L10 CuPd was studied in DFT (PBE) (remark: doubtful: the cell and its end members may not have kept one structure), where its mixing enthalpy (reference states: Pd and Cu, both in space group Fm$\bar{3}$m) equals -118.1 meV atom⁻¹.
Within PET-OMAD-S (machine-learned potential), SnSi (space group Pmma, No. 51) is found to have an average volume per atom of 26.6 Å^3/atom.
Within DFT-LDA, NaLi$_3$H$_8$O$_4$Cl$_4$ (space group C2/m, No. 12) (remark: doubtful: it includes the strain energy of another functional's geometry) is found to have a formation energy per atom of -1.56 eV per atom.
Within MS2, MnAuIn4 (space group I422) is found to have a magnetization M of 0.64 Bohr magnetons per atom.
A neutral C-on-Si antisite (C$_{\mathrm{Si}}$) (site 7 of 7) in CSi$_7$ (space group P1, No. 1) ((001) biaxial strain ε = -0.75% (indexed on the ordered crystal's axes), 32 atoms per cell) was studied in r2SCAN meta-GGA, where its DOS within ~0.4 eV of E$_F$ equals 0.061 states/eV per atom.
NaBaP (space group P$\bar{6}$2m, No. 189) was studied in PBE0@PBE, where its calculated band gap E$_g$ equals 2.20 eV.
Within DFT-LDA, In$_5$GaAs$_6$(010) surface (space group Cm, No. 8) (6.5 Å thick) is found to have an E$_{vac}$ − E$_{VBM}$ of 5.09 eV.
A thin film exposing the (110) face of AuPt (ca. 8 Å thick, outermost gold exchanged for titanium) was studied in DFT (PBE), where its work function equals 4.83 eV.
matlockite-type LaOCl(101) surface (14.2 Å thick) was studied in PBE+D3, where its calculated minimum direct band gap equals 4.048 eV.
The (101) surface of MnFe (space group P4/mmm) (5.9 Å film) was studied in DFT (PBEsol) (remark: doubtful), where its work function equals 5.25 eV.
A P atom occupying a Si lattice site (P$_{\mathrm{Si}}$) (site 5 of 5) in Sn$_2$GeSi$_5$ (space group R3m, No. 160) (1 out of 20) was studied in DFT (PBEsol) (remark: doubtful), where its net μ$_{spin}$ per cell equals 0.476 Bohr magnetons and its highest spin moment of any atom equals 0.018 Bohr magnetons.
NbWMo(001) surface (space group Cmcm, No. 63) (11.4 Å thick) was studied in DFT (PBE), where its specific surface energy equals 2.79 J/m2.